Crystal; Space group; System; Functional; Result
rhombohedral In2Pd3S2; R-3m, no. 166; substitutional O impurity at the S site (O_S), 1 of 8 replaced; r2SCAN+rVV10; density of states within about 0.4 eV of the Fermi energy 0.405 states/eV per atom
rhombohedral GeRhTe3; R-3, no. 148; -; PBEsol+DMFT; "largest long-lived d-shell local moment in the paramagnetic state 0.026 μ_B; largest instantaneous d-shell moment m_inst 1.130 μ_B"
Ba2IrO4; I4/mmm; S substituting for O (next to 1 Ir), 1 in 20; r2SCAN+D3(BJ); substitution energy E_sub 2.01 eV
OsO2Cl2; -; substitutional Se impurity at the Cl site (Se_Cl) in a sheet, 1 of 8 replaced; DFT (PBEsol); "density of states within about 0.4 eV of the Fermi energy 0.573 states/eV per atom; degree of spin polarisation around EF 1.48 %; cell spin magnetic moment 0.973 μ_B; maximum spin magnetic moment on a single atom 0.152 μ_B"